Simulation summary

Ce6PuO12 (space group R-3)
functional: r2SCAN+U
Pu–O nearest-neighbor distance: 2.24 angstrom
Ce–O nearest-neighbor distance: 2.30 angstrom

AlAu₆Mg₂Zn (space group P1̄, triclinic)
functional: r²SCAN
Au–Zn nearest-neighbor distance: 2.61 angstrom
Au–Al nearest-neighbor distance: 2.63 angstrom
Mg–Au nearest-neighbor distance: 2.74 angstrom

Ca₂MnN₃ (space group C2/c, monoclinic)
functional: r²SCAN
Mn–N nearest-neighbor distance: 1.73 angstrom
Ca–N nearest-neighbor distance: 2.41 angstrom

Ir₅NbV₄ (space group P4/mmm, tetragonal)
functional: r²SCAN
V–Ir nearest-neighbor distance: 2.60 angstrom
smallest niobium–niobium separation d_min: 2.78 angstrom